Simulation summary

When ruthenium monoaluminide (RuAl) (#221) (relaxed [111] tensile loading at a fixed hydrostatic pressure of −2 GPa, stress and strain measured from equilibrium at that pressure) is calculated with r²SCAN (remark: run without spin, though a magnetic state lies lower at the highest stress; past the first instability in r2SCAN), the minimum Ru–Al distance at maximum stress among atoms that are neighbors in the unstrained crystal is 2.55 Å, the maximum Ru–Al bond length at peak stress (bonds as defined in the unstrained crystal) is 3.04 Å, the shortest interatomic distance d(Ru–Ru) at the highest stress for pairs that were neighbours before straining is 3.1 Å, the d$_{max}$(Ru–Ru) at peak stress over the neighbour pairs of the undeformed lattice is 3.10 Å, the shortest interatomic distance d(Al–Al) at the highest stress for pairs that were neighbours before straining is 3.1 Å and the d$_{max}$(Al–Al) at peak stress over the neighbour pairs of the undeformed lattice is 3.10 Å.